We ran DFT-r2SCAN on NaZn₂ScS₄ [P3̄m1, trigonal] and found that its computed E_gap is 1.9 eV.
When CaY3Co2 [P3m1] is calculated with DFT-r2SCAN, the computed E_gap is 0.0 eV.